With r²SCAN+rVV10, we obtain for the reaction Al-O + NH3 → Al-NH2 + H-O of one molecule with one Al-O bond in LaAlO₃ in non-crystalline form (at one 1.78 Å bond picked for a low transition state, with the attacked Al bonded to 4 O, and the leaving O to 2 Al and 2 La at angles of 99°, 109° and 136° to the bond, in the product) (remark: a learned potential made the glass; other bonds change too) an Al(attacked)–O(leaving) distance of 3.22 Å, an internuclear distance r between the attacked aluminum and the nitrogen of the attacking molecule of 1.94 Å, a distance between the attacking molecule's nitrogen and the transferring hydrogen of 2.48 Å and a d(O_leaving–H_transferred) of 0.98 Å.